{"compound": "Rh-Pt-Ga compound Rh4PtGa5", "space_group": "P4/mmm", "system": "(110) slab, 6.2 Å film", "method": "HSE06", "remark": "doubtful: it includes the strain energy of another functional's geometry", "surface energy [J/m^2]": 1.49}
{"compound": "copper vanadium sulfide Cu2VS4", "system": "As_S center in a sheet, 1 in 16", "method": "r2SCAN", "D(E) averaged from about 0.4 eV below to about 0.4 eV above E_F [states/eV per atom]": 0.350}
{"compound": "barium oxide Ba2O", "space_group": "P4/nmm", "system": "(100) slab, 10.1 Å film", "method": "r2SCAN+SOC", "remark": "doubtful", "D(E) averaged from about 0.2 eV below to about 0.2 eV above E_F [states/eV per atom]": 0.803}
{"compound": "Ca-Y-Cu compound CaY2Cu", "space_group": "P4/mmm", "method": "PBEsol", "elastic Debye temperature θ_D [K]": 238.0}
{"compound": "Ti4Ta4W3", "space_group": "C2/m", "system": "(100) surface, 14.4 Å film", "method": "r2SCAN+SOC", "work function φ [eV]": 3.44}
{"compound": "PtS8Se2Sn4", "space_group": "Cm", "system": "two-dimensional (2D) nanosheet, 1 layer", "method": "rVV10", "E_f [eV/atom]": -0.37}
{"compound": "Pd-Au-In compound PdAuIn2", "space_group": "P4/mmm", "method": "PBEsol", "remark": "without LO-TO splitting", "ω_max(Γ) [cm⁻¹]": 153}
{"compound": "Mg-Ir-Rh-Al compound MgIrRhAl", "space_group": "F-43m", "method": "LDA", "remark": "doubtful: it includes the strain energy of another functional's geometry", "E_f [eV/atom]": -0.75}
{"compound": "Ba-Pd-In-Sn compound BaPdInSn2", "space_group": "I4mm", "method": "r2SCAN", "atomic volume [Å³ per atom]": 27.3}
{"compound": "Hf-Mn-Ga compound Hf5Mn4Ga", "space_group": "P4/mmm", "system": "(110) slab, 4.5 Å film", "method": "PBEsol", "surface energy [J/m^2]": 2.09}
{"compound": "NbS8Se2W4", "space_group": "Cm", "system": "neutral V_W center (next to 4 S and 2 Se), 30-atom cell", "method": "TASK", "D(E) averaged from about 0.4 eV below to about 0.4 eV above E_F [states/eV per atom]": 0.280}
{"compound": "tantalum nickel silicide TaNiSi", "space_group": "R-3m", "system": "(10-11) slab, 6.6 Å film", "method": "MACE-MPA-0 (machine-learned potential)", "surface energy [J/m^2]": 2.00}
{"compound": "CdCuSi2Ti3Zn2", "space_group": "Amm2", "method": "SG4", "atomic volume [Å³ per atom]": 14.9}
{"compound": "Hf-Co-Cu compound Hf3Co2Cu", "space_group": "P4/mmm", "system": "Cd_Cu center, 1 in 4", "method": "BLYP", "D(E) averaged from about 0.4 eV below to about 0.4 eV above E_F [states/eV per atom]": 0.959, "spin polarization around the Fermi energy [%]": -0.78, "total spin moment per cell [Bohr magnetons]": 3.503, "maximum site-projected spin moment [Bohr magnetons]": 0.776}
{"compound": "UW3N8", "space_group": "Pm-3m", "method": "PBEsol", "remark": "doubtful: the cell and its end members may not have kept one structure", "ΔH_mix relative to UN2 (Fm-3m) and WN2 (Fm-3m) [meV atom⁻¹]": 47.72}
{"compound": "CdI2-type silicon disulfide", "system": "Ru_Si center, 1 in 9", "method": "LDA", "remark": "doubtful: it includes the strain energy of another functional's geometry", "substitution energy [eV]": 1.13}